We ran r2SCAN on an In atom (bonded to 5 O; to 6 O without the defect; 2.47 Å from the defect) at an O vacancy (charge 0; the missing O was bonded to 3 In and 1 Zn; nearest metals Zn at 1.6 Å, In at 1.6 Å, In at 2.3 Å, In at 2.5 Å and Ga at 3.6 Å) in non-crystalline InGaZnO₄ (remark: not checked against measurements; a learned potential made the glass; with the core hole its sign may differ) and found that its initial-state In 1s binding-energy shift (relative to its element's mean in the defect-free film) is 0.21 eV and its initial-state In 1s binding-energy shift (relative to the same atom without the defect) is 0.34 eV.